First-principles data

tetragonal Ag2BeSnSe4 (space group I-42m) by r2SCAN+rVV10 => density 5.68 g/cm³, energy above competing phases 54 meV/atom, cohesive energy 3.46 eV/atom
tetragonal CsNa3Li12Si4O16 (space group I4/m) by r2SCAN => density 2.88 g/cm³, energy above competing phases -1 meV/atom, cohesive energy 4.92 eV/atom